At the DFT (PBEsol) level, tetragonal Zr2Nb2FeCo (P4212) shows a heat of formation of -0.15 eV atom⁻¹.
At the PBEsol+D3(BJ) level, monoclinic Sr5CaO6 (C2/m) (remark: doubtful: it includes the strain energy of another functional's geometry) shows a heat of formation of -2.95 eV atom⁻¹.
At the TPSS level, HfZrMoTe6 (P3m1) (remark: doubtful: it includes the strain energy of another functional's geometry) shows a heat of formation of -0.56 eV atom⁻¹.
According to vdW-DF3-opt1, Hf2PtS4Te2 (P3m1) has a heat of formation of -1.10 eV atom⁻¹.
At the SCAN level, SrIn2O4 (Ama2) (remark: doubtful: it includes the strain energy of another functional's geometry) shows a heat of formation of -2.04 eV atom⁻¹.
At the DFT (PBEsol) level, orthorhombic CoNi6AgAl8 (Cmmm) shows a heat of formation of -0.58 eV atom⁻¹.
According to DFT (r2SCAN), monoclinic VMoB3 (C2/m) has a heat of formation of -0.63 eV atom⁻¹.
At the DFT (r2SCAN) level, trigonal Cd2Mg6S5Te3 (P3m1) shows a heat of formation of -1.19 eV atom⁻¹.
According to DFT (PBEsol), hexagonal Hf5Ta (P-62m) has a heat of formation of 0.09 eV atom⁻¹.
At the DFT (PBEsol) level, cubic HfNb3Co8Al4 (Pm-3m) shows a heat of formation of -0.45 eV atom⁻¹.
According to DFT (r2SCAN), tetragonal Fe6NiGe (P4/mmm) (remark: doubtful: it includes the strain energy of another functional's geometry) has a heat of formation of 0.00 eV atom⁻¹.
According to DFT (r2SCAN), AlBiO3 (C2/m) has a heat of formation of -2.27 eV atom⁻¹.
At the r2SCAN+rVV10 level, Ni3Au (P63/mmc) shows a heat of formation of 0.13 eV atom⁻¹.
At the DFT (PBEsol) level, hexagonal TiCrB4 (P6/mmm) shows a heat of formation of -0.75 eV atom⁻¹.
At the DFT (r2SCAN) level, orthorhombic V6Cr5Ga (Immm) shows a heat of formation of -0.02 eV atom⁻¹.
According to vdW-DF-cx, rhombohedral sodium trichloride (R-3m) has a heat of formation of -1.17 eV atom⁻¹.
At the RPA@PBEsol level, Y2TiNiSi2 (P-4m2) (remark: doubtful: it includes the strain energy of another functional's geometry) shows a heat of formation of -0.72 eV atom⁻¹.
At the DFT (PBEsol) level, orthorhombic Pb2SnS3 (Immm) (optimized from an Immm cell) shows a heat of formation of -0.53 eV atom⁻¹.
At the DFT (r2SCAN) level, trigonal CaYLi2In2 (P-3m1) shows a heat of formation of -0.43 eV atom⁻¹.
At the RPA@r2SCAN level, tetragonal NbRuCo2 (I4/mmm) (remark: doubtful: it includes the strain energy of another functional's geometry) shows a heat of formation of -0.05 eV atom⁻¹.
According to PET-OMat-S (machine-learned potential), tetragonal Fe3Pt2 (I4/mmm) has a heat of formation of -0.11 eV atom⁻¹.
At the DFT (PBEsol) level, monoclinic MgSiAsP (C2) (C2 configuration) shows a heat of formation of -0.35 eV atom⁻¹.
At the r2SCAN+D3(BJ) level, monoclinic C16H12S2 (P21) (remark: doubtful: the cell isn't fully relaxed) shows a heat of formation of -0.06 eV atom⁻¹.
At the PET-OMAD-S (machine-learned potential) level, In3Sn4 (C2/m) shows a heat of formation of 0.08 eV atom⁻¹.